Si3H8(ads) → SiH3SiHSiH3(ads) + H(ads) over Cl-precovered (7.2 per nm²) Ru/Si-terminated RuSi(110) of the CsCl type, simulation cell of 0.97 nm² in the surface plane by rev-vdW-DF2 (remark: this method missed its lab check on clean surfaces' barriers; the surface itself rearranges; the layer rearranges into a higher form than its reference, and a lower one may exist; it may split as it lands; the barrier may be too high, as the path starts above the reactants' lowest state) => activation barrier from the adsorbed reactant 0.96 eV
MoOCl3* → MoOCl2* + Cl* on Mo(110) already carrying 3.6 × 10¹⁴ C2H5/cm², simulation cell of 1.12 nm² in the surface plane by RPBE//rev-vdW-DF2 (remark: it may split as it lands; the layer rearranges into a higher form than its reference, and a lower one may exist; further bonds break past the saddle) => activation barrier from the adsorbed reactant 0.19 eV
surface reaction Zn(C2H5)2Cl_ads → Zn(C2H5)Cl_ads + C2H5_ads over W(110) by rev-vdW-DF2 (remark: this method missed its lab check; a bond is so stretched that an adsorbate may be little more than its pieces; the path may not begin at the reactant's pose; a reactant or product has no intact minimum; further bonds break past the saddle) => activation barrier from the adsorbed reactant 0.01 eV
(CH3)2NNH2* → CH3N(CH2)NH2* + H* on Rh(111) already carrying 3.0 × 10¹⁴ CH2CHCH2/cm², simulation cell of 1.01 nm² in the surface plane by optB88-vdW//rev-vdW-DF2 (remark: the same calculation in rev-vdW-DF2 missed its lab check on clean surfaces' barriers; the barrier may be too high, as the path starts above the reactants' lowest state; the layer rearranges into a higher form than its reference, and a lower one may exist) => activation barrier from the adsorbed reactant 1.10 eV, energy of the transition state less that on the clean surface, both relative to the gas 1.02 eV
surface step HCl_ads → Cl_ads + H_ads on tetragonal WSi2(112) (Si-terminated) with 8.0 Cl per nm² preadsorbed, simulation cell of 1.24 nm² in the surface plane by optB88-vdW//rev-vdW-DF2 (remark: the same calculation in rev-vdW-DF2 missed its lab check on clean surfaces' barriers; the surface itself rearranges; the layer rearranges into a lower form than its reference; the layer has a lower arrangement that the search missed; counts from the reactant's rearranged layer; may include a further rebuilding of the surface) => activation barrier from the adsorbed reactant 0.62 eV
CH2NH* → CHNH* + H*, Al/Cu-terminated η2-CuAl(001), axes b < c < a by r2SCAN+rVV10//rev-vdW-DF2 (remark: the same calculation in rev-vdW-DF2 missed its lab check) => activation barrier from the adsorbed reactant 0.71 eV, energy of the transition state relative to the gas-phase reactant -1.49 eV
reaction IrCp(CO)2* → Ir(CO)2* + (Cp)* on Ir(111) precovered with 7.4 O per nm², simulation cell of 1.61 nm² in the surface plane by rev-vdW-DF2 (remark: this method missed its lab check on clean surfaces' barriers; the barrier may be far too high, as the path may not begin at the reactant's lowest pose; DFT didn't follow the whole path) => activation barrier from the adsorbed reactant 1.16 eV, energy of the transition state relative to the gas-phase reactant -1.17 eV
Al3Ti(110) surface reaction Ti(CH3)Cl3* → Ti(CH3)Cl2* + Cl* (Al-terminated slab, 17.1 at./nm² of preadsorbed Al), simulation cell of 1.4 nm² in the surface plane by optB88-vdW//rev-vdW-DF2 (remark: the same calculation in rev-vdW-DF2 missed its lab check on clean surfaces' barriers; DFT didn't follow the whole path) => activation barrier from the adsorbed reactant 0.12 eV, energy of the transition state relative to the gas-phase reactant -0.47 eV
reaction AlH(CH3)2* → AlH(CH3)* + CH3* on Al-terminated RuAl(100) precovered with 2.5 Me-amd per nm², 1.61 nm² cell, Me-amd: N,N'-dimethylacetamidinate by rev-vdW-DF2 (remark: this method missed its lab check on clean surfaces' barriers) => activation barrier from the adsorbed reactant 0.97 eV, reverse activation barrier from the separately adsorbed products 0.88 eV, energy of the transition state relative to the gas-phase reactant -0.76 eV
the reaction CuCl* → Cu* + Cl* on Al/Cu-terminated θ-CuAl2(101) by rev-vdW-DF2 (remark: this method missed its lab check; it probably has a faster way to split) => activation barrier from the adsorbed reactant 0.07 eV, energy of the transition state relative to the gas-phase reactant -3.41 eV
the reaction Mo((CH3)3CN)2* → Mo(CH3C(CH2)(CH3)N)((CH3)3CN)* + H* on Si-terminated Mo5Si3(110) by RPBE//rev-vdW-DF2 => activation barrier from the adsorbed reactant 1.29 eV
the reaction SiH2I2* → SiH2I* + I* on Si-terminated CoSi2(111) precovered with 1.3 iPr-amd per nm², 1.49 nm² cell, iPr-amd: N,N'-diisopropylacetamidinate by RPBE//rev-vdW-DF2 (remark: the reactant is unbound in this method, so this means little) => activation barrier from the adsorbed reactant 1.45 eV
HCOOH* → HCOO* + H* on Ru(10-15) with 2.4 Me-amd per nm², 1.69 nm² cell, Me-amd: N,N'-dimethylacetamidinate by optB88-vdW//rev-vdW-DF2 (remark: the same calculation in rev-vdW-DF2 missed its lab check on clean surfaces' barriers) => activation barrier from the adsorbed reactant 0.28 eV, reverse activation barrier from the separately adsorbed products 1.51 eV
SiI2OCH(CH2N(CH3)2)(CH3)(ads) → dmap(ads) + SiI2(ads) on NiSi(010) with Ni/Si termination (axes b < a < c), dmap: 1-dimethylamino-2-propoxide by rev-vdW-DF2 (remark: this method missed its lab check; the surface itself rearranges) => activation barrier from the adsorbed reactant 0.41 eV
elementary step AlBrCl* → AlBr* + Cl* on D0₂₃-type ZrAl3(110) with Al termination by RPBE//rev-vdW-DF2 => activation barrier from the adsorbed reactant 0.26 eV
dissociation of adsorbed TaBr5 into TaBr4* and Br* on Si-terminated TaSi2(10-12) bearing 3.9 N(CH3)2 per nm², simulation cell of 1.53 nm² in the surface plane by RPBE//rev-vdW-DF2 (remark: it may split as it lands; the surface itself rearranges; the reactant is unbound in this method, so this means little) => activation barrier from the adsorbed reactant 1.57 eV
reaction SiH2SiH2* → 2 SiH2* on Ni-terminated δ-Ni2Si(100) (axes b < a < c) precovered with 13.4 Si per nm², simulation cell of 1.05 nm² in the surface plane by RPBE//rev-vdW-DF2 (remark: the surface itself rearranges; the barrier may be too high, as the path starts above the reactants' lowest state; the saddle has no imaginary mode on a rigid slab) => activation barrier from the adsorbed reactant 1.09 eV
the reaction Si3H8* → SiH3SiHSiH3* + H* on Si-terminated IrSi(011) (axes b < a < c) precovered with 8.9 Cl per nm², 1.57 nm² cell by r2SCAN+rVV10//rev-vdW-DF2 (remark: the same calculation in rev-vdW-DF2 missed its lab check on clean surfaces' barriers) => activation barrier from the adsorbed reactant 0.63 eV
Ta(NH2)Br5* isomerization to Ta(HBr)(NH)Br4* on ε-TaN(10-11) (N termination) by rev-vdW-DF2 (remark: this method missed its lab check; only an estimate, as no saddle converged; the top lies below the separated reactants or products) => activation barrier from the adsorbed reactant 0.79 eV
the reaction AlCl3* → AlCl2* + Cl* on Al/Ni-terminated NiAl(110) precovered with 3.0 (EtCp) per nm², 1.64 nm² cell by r2SCAN+rVV10//rev-vdW-DF2 (remark: the same calculation in rev-vdW-DF2 missed its lab check on clean surfaces' barriers) => activation barrier from the adsorbed reactant 0.61 eV
Al(CH3)2F* → Al(CH3)F* + CH3* on Al/Co-terminated CoAl(110) by r2SCAN+rVV10//rev-vdW-DF2 (remark: the same calculation in rev-vdW-DF2 missed its lab check; the slab's lower magnetic state isn't used) => activation barrier from the adsorbed reactant 0.13 eV, energy of the transition state relative to the gas-phase reactant -1.24 eV
Hf(NH2)Br2(a) → Hf(NH2)Br(a) + Br(a) on HfN(100)-Hf/N by RPBE//rev-vdW-DF2 => activation barrier from the adsorbed reactant 0.19 eV
decomposition of surface-bound Ni(PF3)2 to surface-bound Ni(PF3) and PF3 on aluminum-terminated Ni2Al3(10-11) by RPBE//rev-vdW-DF2 => activation barrier from the adsorbed reactant 1.17 eV
SiHI* → SiI* + H* on the Mo/Si-terminated (110) surface of tetragonal MoSi2 by rev-vdW-DF2 (remark: this method missed its lab check; only an estimate, as no saddle converged; further bonds break past the saddle; the top lies below the separated reactants or products) => activation barrier from the adsorbed reactant -0.01 eV
dissociation of adsorbed SiH2I2 into adsorbed SiHI2 and adsorbed H on the Si-terminated (011) surface of PtSi (b < a < c setting) precovered with 6.3 I per nm², simulation cell of 1.58 nm² in the surface plane by r2SCAN+rVV10//rev-vdW-DF2 (remark: the same calculation in rev-vdW-DF2 missed its lab check on clean surfaces' barriers; the surface itself rearranges) => activation barrier from the adsorbed reactant 1.98 eV, reverse activation barrier from the separately adsorbed products 1.24 eV
reaction Ti(N(CH3)2)Cl2* → TiCl2* + N(CH3)2* on Si-terminated C49-TiSi2(021) (axes a < c < b) by r2SCAN+rVV10//rev-vdW-DF2 (remark: the same calculation in rev-vdW-DF2 missed its lab check) => activation barrier from the adsorbed reactant 0.23 eV
the reaction CHCHCCHC* → CHCCHC* + CH* on Si-terminated HfSi(210) (axes b < c < a) by r2SCAN+rVV10//rev-vdW-DF2 (remark: the same calculation in rev-vdW-DF2 missed its lab check) => activation barrier from the adsorbed reactant 1.70 eV
PtO(cod)* → Pt(cod)* + O* step on the (111) facet of Pt, cod: 1,5-cyclooctadiene by r2SCAN+rVV10//rev-vdW-DF2 (remark: the same calculation in rev-vdW-DF2 missed its lab check) => activation barrier from the adsorbed reactant 0.13 eV
CoCl2* → CoCl* + Cl* on H-precovered Co/Si-terminated CoSi(100) (15.4 H/nm²), simulation cell of 1.17 nm² in the surface plane by r2SCAN+rVV10//rev-vdW-DF2 (remark: the same calculation in rev-vdW-DF2 missed its lab check on clean surfaces' barriers; the barrier may be too high, as the path starts above the reactants' lowest state; the energy of spin polarization is rev-vdW-DF2's; the slab's lower magnetic state isn't used; may be off by tenths of an eV, from the treatment of spin) => activation barrier from the adsorbed reactant 1.14 eV
the reaction cyclo[C(CH3)(SiCl3)CHCHCHCH]* → (MeCp)* + SiCl3* on Sc/Si-terminated ScSi(010) (axes c < a < b) by r2SCAN+rVV10//rev-vdW-DF2 (remark: the same calculation in rev-vdW-DF2 missed its lab check; the path may rise further; the barrier may be far too high, as the path may not begin at the reactant's lowest pose; only an estimate, as no saddle converged) => activation barrier from the adsorbed reactant 0.29 eV, energy of the transition state relative to the gas-phase reactant -1.24 eV
reaction Ta((CH3)3CN)* → Ta* + (CH3)3CN* on Al-terminated Al3Ta(110) precovered with 17.2 Al per nm², simulation cell of 1.4 nm² in the surface plane by rev-vdW-DF2 (remark: this method missed its lab check on clean surfaces' barriers; the surface itself rearranges; the layer rearranges into a higher form than its reference, and a lower one may exist; an adsorbed state may be short-lived; the barrier may be far too high, as the path may not begin at the reactant's lowest pose; a lower path, on which other bonds change too, may exist; only an estimate, as no saddle converged) => activation barrier from the adsorbed reactant 2.54 eV